## bare monoclinic HfO2(001), surface O atom (bonded to 2 Hf, and to Si of the adsorbate; 0.1 Å below the adsorbate-free surface's top heavy atom; one of 2 alike) beside reacted trisilylamine (split into H8NSi3 (on Hf and O) and H (on Hf)), coverage 0.95 per nm²
PBEsol ΔSCF on r2SCAN+rVV10 geometries results
remark: its lab check passed, but had no case like this; the surface is metastable, as it has a lower form; other products may be lower
O 1s binding energy (referenced to the vacuum level of the adsorbate-free surface, calibrated to one measured line): 536.63 eV
O 1s binding energy shift relative to the substrate peak: 0.45 eV

## α-cristobalite SiO₂ (101) with silanol number αOH = 4.9 nm⁻² (single silanols), O atom (in C4H13N2O3Si; bonded to H and O; accepting an H bond from O, donating an H bond to O) of the adsorbed product of the step O-SiH(NMe2)2* + O3 → O-Si(NMe2)2(OOOH)* (earlier: SiH(NMe2)3 binds at O-H and loses NMe2 as HNMe2), θ = 0.61 nm⁻²
r2SCAN ΔSCF on r2SCAN+rVV10 geometries results
remark: its lab check passed, but had no case like this; the product may have lower forms; less sure, as electrons probably drifted into a level that the hole pulls down
O 1s binding energy (referenced to the vacuum level of the adsorbate-free surface, calibrated to one measured line): 539.79 eV
O 1s binding energy shift relative to the substrate peak: 1.82 eV
final-state contribution to the O 1s core-level shift relative to the substrate peak: -0.20 eV

## hydroxylated wurtzite ZnO(0001) with a bridging OH density of 5.6 × 10¹⁴ cm⁻², surface O atom (bonded to H and Zn, and to Sn of the adsorbate; 0.7 Å above the adsorbate-free surface's top heavy atom) beside the adsorbed product of the step O-H* + Sn(OMe)4 → O-Sn(OMe)3* + MeOH, θ = 0.92 nm⁻²
r2SCAN ΔSCF on r2SCAN+rVV10 geometries results
remark: its lab check passed, but had no case like this; the slab has an unscreened polarization field; the slab's own field lowers the top's lines by roughly 0.2 eV against the substrate's; the product may have lower forms
O 1s binding energy (referenced to the vacuum level of the adsorbate-free surface, calibrated to one measured line): 535.27 eV
O 1s binding energy shift relative to the substrate peak: 1.99 eV
O 1s initial-state shift vs. the substrate line: 0.93 eV

## fluorinated α-Al₂O₃(11̄02) (terminal F 8.2 per nm², bridging F 8.2 per nm²), surface O atom (bonded to 3 Al; 2.5 Å below the adsorbate-free surface's top heavy atom; one of 2 alike) beside reacted HfCl4 (split into Cl3Hf (on F) and Cl (on Al)), θ = 0.82 nm⁻²
r2SCAN ΔSCF on r2SCAN+rVV10 geometries results
remark: its lab check passed, but had no case like this; the surface is metastable, as it has a lower form; other products may be lower
O 1s binding energy (referenced to the vacuum level of the adsorbate-free surface, calibrated to one measured line): 540.37 eV
O 1s binding energy shift relative to the substrate peak: -0.78 eV
O 1s initial-state shift vs. the substrate line: -1.15 eV
final-state contribution to the O 1s core-level shift relative to the substrate peak: 0.37 eV